Computed values

Calculations on NbMo₂Al in P4/mmm with LDA yield a density of states within about 0.2 eV of the Fermi level of 0.863 states/eV per atom and a mean Fermi velocity of 3.687 10⁵ m/s.
Calculations on fcc Ag (+4.5% shear strain between [001] and [110]) with SCC-DFTB (tight binding) yield a density of states within about 0.2 eV of the Fermi level of 0.334 states/eV per atom, a mean Fermi velocity of 11.71 10⁵ m/s, an energy relative to the unstrained cell of 0.975 meV/atom and a shear stress of 0.822 GPa.
With PBE+D3(BJ), we obtain for ZnSe in P63/mmc (remark: doubtful) a density of states within about 0.2 eV of the Fermi level of 0.084 states/eV per atom.
Calculations on LiGa₂Ge in Fm3̄m with r²SCAN yield a density of states within about 0.2 eV of the Fermi level of 0.569 states/eV per atom.
With vdW-DF-C09, we obtain for antiperovskite Ca₃GeN a density of states within about 0.2 eV of the Fermi level of 0.738 states/eV per atom.
Calculations on MoCoNiCu in I-4m2 with revPBE yield a density of states within about 0.2 eV of the Fermi level of 0.765 states/eV per atom and a mean Fermi velocity of 2.873 10⁵ m/s.
With r²SCAN, we obtain for rock-salt NbC (at 6 GPa) a density of states within about 0.2 eV of the Fermi level of 0.338 states/eV per atom and a mean Fermi velocity of 8.728 10⁵ m/s.
With revPBE, we obtain for fluorite-type PtGa₂ in Fm3̄m (on the lattice of AuGa2) a density of states within about 0.2 eV of the Fermi level of 0.457 states/eV per atom, a mean Fermi velocity of 8.521 10⁵ m/s, a shear modulus (Hill average) of 22.41 GPa, a Young's modulus (Hill average) of 59.22 GPa, an elastic constant C11 of 78.13 GPa and an elastic constant C12 of 43.73 GPa.